Computed values

Fe1 Nb6 Pd1 (space group Pm-3, No. 200) by HSE06 => volume 16.5 Å³ per atom
full-Heusler Ni2MnSb by PBEsol => net magnetic moment 0.99 μB per atom [experimental value: saturation moment per atom 0.825 μB]